Computed values

ZrZn2Ga (space group P4/mmm) | r²SCAN | volumetric mass density 7.39 g/cm³ | formation energy ΔE_cp relative to the most competing phases -11 meV/atom | E_coh 3.34 eV per atom | DOS at the Fermi level 0.29 per eV per atom
Ti6Ga2P (space group P-62m) | r²SCAN | volumetric mass density 5.32 g/cm³ | formation energy ΔE_cp relative to the most competing phases -10 meV/atom | E_coh 4.85 eV per atom | DOS at the Fermi level 0.68 per eV per atom